Simulation summary

r2SCAN+rVV10 shifted to the HSE06 gap run on monoclinic C13H15N3S (space group Cc) finished: refractive index for 589 nm light polarised at an angle of 46° to the a-axis = 1.82, refractive index n_b at 589 nm = 1.91, principal index of refraction at λ = 589 nm with vibration direction 23° from c = 1.97
DFT (r2SCAN) run on tetragonal IrFeLaGe2 (space group I-4m2) finished: V_zz at the La nucleus = -7.49 ×10²¹ V/m², EFG asymmetry parameter η at the La site = 0.14, absolute value of the nuclear quadrupole coupling constant of lanthanum = 37.3 MHz, highest nuclear quadrupole resonance frequency of lanthanum = 7.98 MHz, V_zz at the Fe nucleus = 1.83 ×10²¹ V/m², EFG asymmetry parameter η at the Fe site = 0.90
DFT (r2SCAN) run on tetragonal Al4Pd3La2Si (space group P-4m2) finished: (ρλ)_max (worst transport axis) = 45.5 ×10⁻¹⁶ Ω m²
r2SCAN+U run on Ca2InMoO6 (space group P21/c) finished: V/N = 12.4 Å3/atom
r2SCAN+rVV10 run on triclinic C17H20N2O (space group P1) finished: average QTAIM charge of C = 0.15 e, average QTAIM charge of H = 0.06 e, average QTAIM charge of O = -1.25 e, average QTAIM charge of N = -1.28 e
DFT (r2SCAN) run on orthorhombic Ru2Ta2Zr (space group Cmcm) finished: wavelength of the dip in R(λ) = 720 nm, R_min at the reflectivity dip = 53 %
r2SCAN+rVV10 run on orthorhombic Ca3NaSb2H (space group Immm) finished: hole effective mass along a = 0.18 m₀, hole mass along the b-axis = 2.4 m₀, effective mass of holes in the c direction = 3.2 m₀
DFT (r2SCAN) run on tetragonal CoTiZr4 (space group P4/mcc) finished: shortest Zr–Co distance = 2.67 Å, smallest titanium–titanium separation d_min = 2.80 Å